Calculated properties

CaHfPt (P4/nmm)
functional: G₀W₀@HSE06 with spin-orbit coupling
margin of the class by G0W0: 1.88 eV